DFT results

DFT (PBE) predicts that CrCoNi2B4 in Pm (-0.75% biaxial strain in the (001) plane) has a length of lattice vector a of 4.000 Å, a unit-cell parameter b of 2.972 Å, a lattice parameter c of 5.420 Å, a theoretical density of 7.000 g/cc, a mean nearest-neighbour distance of 1.958 Å and a smallest first-neighbour distance of chromium of 2.133 Å.

rVV10 predicts that BaPtSi in P213 (remark: doubtful: it includes the strain energy of another functional's geometry) has a formation energy of -0.94 eV per atom.